PBEsol on r2SCAN geometries run on Ru in P63/mmc, Cu on Ru's site at the I2 stacking fault on (0001) (remark: not checked against measurements; the reference site may not be converged) finished: segregation energy (on the site nearest the fault plane, negative if bound) = -0.351 eV